Simulation summary

r2SCAN+rVV10 with HSE06 band edges gives nickel on the copper site in emplectite BiCuS2 a full width at half maximum of the emission band at 300 K for electron capture at charge +1 of 0.20 eV.
DFT (r2SCAN) gives a (110) slab of C5HfZr4 (I4/mmm, No. 139) (C5HfZr4-terminated, with C5HfZr4 beneath) a work function Φ of 4.07 eV.